DFT results

We ran r2SCAN+D3(BJ) on Cd3SSe2 (space group I-4m2) (remark: doubtful: it includes the strain energy of another functional's geometry) and found that its formation energy is -0.75 eV/atom.
We ran DFT (PBE) on a 2D sheet of In3Te2S and found that its E_vac − E_CBM is 3.84 eV.
When a neutral N vacancy in InN (space group F-43m) (32-atom cell, N-rich) is calculated with DFT (PBE) (remark: doubtful: it includes the strain energy of another functional's geometry), the energy of formation is 1.39 eV.
We ran EAM (force field) on AgPb (space group Pm-3m, no. 221) and found that its ΔE_mix vs. Im-3m Pb and Im-3m Ag is 29.42 meV atom⁻¹.
We ran PBE0@PBE on a (110)-oriented 3C-GaP surface (7.7 Å slab) and found that its theoretical minimum direct band gap is 3.182 eV. Experiment gives bulk GaP (F-43m) a smallest direct gap of 2.74 eV.
When the (001) facet of reidite (ZrSiO4) (space group I41/a, no. 88) (10.5 Å slab) is calculated with DFT (PBE), the ionization potential is 7.48 eV.
When a neutral gallium vacancy (V_Ga) (site 1 of 3) in ordered Ga0.6Al0.4N (space group Cm, no. 8) (supercell of 30 atoms) is calculated with DFT (r2SCAN), the cell spin magnetic moment is 3 μB and the highest spin magnetic moment among all atomic sites is 0.489 μB.
We ran SevenNet-l3i5 (machine-learned potential) on Sr2RuSnO6 (space group I4/m, no. 87) (remark: not the ground state) and found that its formation energy is -1.95 eV/atom.
We ran SevenNet-l3i5+D3(BJ) (machine-learned potential) on Hf3ZrN4Cl4 (space group Cm, no. 8) and found that its formation energy is -1.99 eV/atom.
When Al substituting for Sn (site 5 of 5) in SnGe (space group Imm2) (1 in 15) is calculated with DFT (r2SCAN), the a-axis lattice constant is 4.285 angstrom, the unit-cell edge length b is 4.319 angstrom, the unit-cell parameter c is 30.72 angstrom, the mean distance between the dopant and its 4 nearest neighbours is 2.511 angstrom and the change in average atomic volume is -1.425 %.
We ran DFT (r2SCAN) on I substituting for Te (3-fold site) in a sheet of GeIn2Te4 (1 in 16) (remark: doubtful) and found that its substitutional energy is -0.71 eV.
When a sheet of SnBiSbTe4 (space group R3m) (1 layer) is calculated with PET-OMat-S (machine-learned potential) (remark: doubtful: it includes the strain energy of another functional's geometry), the formation energy is -0.21 eV/atom.
We ran DFT (PBEsol) on the (001) surface of Pd (space group Fm-3m) (17.7 Å film) and found that its E_vac − E_F is 5.20 eV. Experiment gives Pd (fcc, Fm-3m) a work function of 5.12 eV.
When a 2D sheet of AlGa5Se6 is calculated with PBE+D3 (remark: doubtful: it includes the strain energy of another functional's geometry), the ΔE_mix vs. isostructural 2D GaSe and 2D AlSe is -4.711 meV atom⁻¹.
When a neutral lattice vacancy (V_Ge) in Ge-IV (supercell of 32 atoms) is calculated with DFT (PBEsol), the average nearest-neighbor outward relaxation at the defect site is -0.443 angstrom and the maximum atomic displacement in the host lattice is 1.188 angstrom.
When the (11-20) surface of hexagonal Li3P (space group P63/mmc) (10.6 Å film) is calculated with rev-vdW-DF2, the ionization potential is 4.34 eV.
We ran PET-OMat-S (machine-learned potential) on a (010)-oriented GeSi4C surface (space group Imm2, no. 44) (3.7 Å slab) and found that its specific surface energy is 1.02 J m-2.
We ran DFT (r2SCAN) on a (11-20)-oriented β-MoB2 surface (space group R-3m, no. 166) (6.0 Å slab) and found that its E_vac − E_F is 4.81 eV.
When a (110)-oriented MnFe2Co surface (space group P4mm, no. 99) (7.9 Å slab) is calculated with MEAM (force field), the specific surface energy is 1.97 J m-2.
We ran DFT (PBE) on the (110) surface of zinc-blende SiGe (space group F-43m) (3.9 Å film, hydrogen-capped) and found that its ionization potential is 4.78 eV.
We ran DFT (PBEsol) on carobbiite (KF) and found that its theoretical minimum direct band gap is 6.152 eV. Experimentally, KF (Fm-3m) has a band gap of 10.7 eV (rocksalt).
We ran DFT (PBE) on Ti2PtNiSi2 (space group Pmn21, no. 31) and found that its N(E) within ~0.4 eV of E_F is 0.473 states/eV per atom.
We ran RPBE on Ga4AlAs4Sb (space group Cm) and found that its theoretical VBM–CBM gap is 0.48 eV.
We ran PBE+D3(BJ) on a 2D sheet of HfZrSe2Te2 (space group P2/m, no. 10) (2 ML) and found that its energy of cleavage is 0.50 J m-2.